Calculations on the reaction O-H* + Ru(chd)(CO)3 → O-Ru(CO)3(chd·H)* (Ru(chd)(CO)3 = tricarbonyl(1,3-cyclohexadiene)ruthenium) at a full inhibitor layer of acetic acid (bound by AcOH + OH* → C2H3O2* + H2O; 3.4 per nm²) on amorphous SiO2 with 4.1 OH per nm² (1.45 nm² cell) with rev-vdW-DF2//r2SCAN+rVV10 (remark: not checked against measurements; one patch of a glass that a learned potential made; the slab has a lower form) yield a transition-state energy referenced to the reactants at infinite separation of 2.52 eV, an activation barrier relative to the adsorbed state of 3.15 eV, a change in transition-state energy due to the inhibitor (inhibited − uninhibited, most favorable site on each) of 2.56 eV and a reaction energy from the separated reactants to the adsorbed products of 1.44 eV.
Calculations on interstitial tungsten (W_i) in indium gallium zinc oxide (R3m) with r2SCAN meta-GGA (remark: the guest may have taken a host atom's site; this charge state isn't settled) yield a W–O nearest-neighbour bond length for charge +6 of 1.81 Å, a W–O nearest-neighbour bond length for charge +5 of 1.82 Å and a W–O nearest-neighbour bond length for charge +4 of 1.85 Å.